Calculated properties

According to hybrid DFT (HSE06), H_i near the SiO2/4H-SiC(0001) and (000-1) interfaces (structure model 3) (1.2 Å past interface 1 into amorphous SiO2 on the 4H-SiC(0001) Si face, bonds to 1 C when charged +1, to 1 Si when charged -1) (remark: one site in one model; this method missed its lab check) has a disproportionation energy U_eff for 2 D^q → D^(q+1) + D^(q−1), q = 0 of 0.96 eV.
According to r2SCAN+rVV10, a C atom (bonded to 2 H, N and C) of intact adsorbed HNEtMe on bare, unpassivated (0001) surface of the α polymorph of Al2O3 (θ = 0.73 nm⁻²) has a shortest C-H bond distance of 1.09 angstrom, a longest C-H bond distance of 1.10 angstrom, a d_C-N of 1.49 angstrom, a carbon–carbon bond length of 1.51 angstrom and a perpendicular height above the outermost heavy atom of the adsorbate-free substrate of 2.9 angstrom.
According to LAK on r2SCAN geometries, an O atom (bonded to 1 In, 1 Ga and 1 Zn at 1.83 to 2.09 Å) in In-Ga-Zn oxide (amorphous, 5:1:6 metal atomic ratio) (melt-quench model no. 5, without defects) (remark: such values missed their lab check; a learned potential made the glass) has an oxygen-17 quadrupolar coupling C_Q of 4.37 MHz.
At the LAK on r2SCAN geometries level, an In atom (bonded to 5 O at 2.06 to 2.46 Å) in amorphous In-Ga-O with In:Ga = 1:2 (melt-quench model no. 5, without defects) (remark: such values missed their lab check, which had only other elements; a learned potential made the glass) shows a ¹¹⁵In NMR quadrupolar coupling parameter C_Q of -88 MHz.